First-principles data

TlPtF3 in Pm-3m; r2SCAN meta-GGA; incompressibility 87 GPa
Hf2MoPb in P4/mmm; DFT (PBEsol); lowest Γ-point phonon frequency excluding acoustic modes (imaginary reported as negative) 85.38 cm-1
NbVSe4 in Pm; r2SCAN+D3(BJ); incompressibility 43 GPa
TiAlCu3 in R-3m, ordered, space group R-3m, 37% unlike pairs; SevenNet-0 (machine-learned potential); volume per atom 13.4 Å3/atom